First-principles data

Within PBEsol ΔSCF on r2SCAN geometries, a Zr atom (bonded to 8 O at 2.07 to 2.50 Å; 4.0 Å from the defect's centre; 3.1 Å into the monoclinic ZrO2(010) from the electrode's outer plane) at C on O's site (0.8 Å outside the electrode's outer plane) in a stack of TiN(001)/m-ZrO2(010)/TiN(001) stack with 5.5 extra O atoms per nm² (remark: atoms' shifts narrowly missed their lab check; one small model of the interface; includes a wider rearrangement of the stack; atoms move off their sites; a final state screened by an electron from the metal, up to 1 eV under the poorly screened one; the oxide's binding energies are probably too high) is found to have a Zr 3d binding energy relative to gas-phase ZrF4 (solid referenced to the Fermi level, gas to the vacuum level) of -8.81 eV.